[r2SCAN] Mo2Nb3 [I4/mmm]: interband ε2 (3 eV) = 20, interband ε2 (5 eV) = 21
[r2SCAN] LiBa3Os2O9 [P63/mmc]: formation energy = -2.19 eV/atom
[r2SCAN] Ga3Rh2Sr4 [C2/m]: resistivity times mean free path along worst axis = 33.8 ×10⁻¹⁶ Ω m²
[r2SCAN] Zr2Pt9Ag [P4/mmm]: permittivity at 633 nm (ε1) = 6.2, permittivity at 633 nm (ε2) = 38